a-SiO2 slab with 4.1 surface OH per nm², reaction O-H* + MoO2Cl2 → O-MoO2Cl* + HCl at a full inhibitor layer of trimethoxy(phenyl)silane (bound by SiPh(OMe)3 + H* → SiC8H11O2* + CH4O; 2.1 per nm²), slab cell with a surface area of 1.45 nm² | rev-vdW-DF2//r2SCAN+rVV10 (remark: not checked against measurements; one patch of a glass that a learned potential made; the slab has a lower form) | ΔE‡ relative to the separated reactants 0.06 eV | ΔE‡ (from the adsorbed state) 0.46 eV | final-state energy with products adsorbed, relative to reactants at infinite separation -0.20 eV | reaction energy to the fully separated products, referenced to the separated reactants 0.00 eV